Computed values

r2SCAN predicts that ZnNbVO6 (Cm) has a hole effective mass (harmonic mean over directions) of 1.542 m_0.

vdW-DF-cx predicts that BaLa2Pt (R-3m) has an E_form of -0.45 eV atom⁻¹.